Calculated properties

formula	symmetry	case	method	remark	IP [eV]
Se2I2	Aea2	(010) surface	r2SCAN+rVV10	-	5.73
monoclinic YO2H(001)	-	-	r2SCAN	-	4.89
Bi4Au3Sm3(310)	#220	-	r2SCAN	4f levels left out	3.87
SnHgTl2S4(110)	#121	-	r2SCAN	-	4.57
NbCu3O4(110)	#121	-	r2SCAN	-	5.55
diopside (MgCaSi2O6)	-	(110) slab	r2SCAN	-	7.34
LiMnO4·3H2O(10-10)	#186	non-spin-polarized	r2SCAN	-	8.06
SnTi3O8(100)	#65	-	r2SCAN+U+rVV10	-	7.67
dolomite CaMgC2O6(10-14)	#148	-	r2SCAN	-	6.61
HfWO4	P2/c	(110) surface	r2SCAN	-	5.13
LiNO3(10-14)	#167	-	r2SCAN	-	7.30
SnIn2S(110)	#122	-	r2SCAN+rVV10	-	4.77
Rb2TeSe4	C2/m	(110) surface	r2SCAN+rVV10	-	3.80
Pd3MnO8(10-11)	#166	-	r2SCAN	-	5.78
Cu5O10As2(110)	#2	-	r2SCAN	-	6.38
Ta2AgF12(001)	#2	-	r2SCAN+rVV10	-	9.40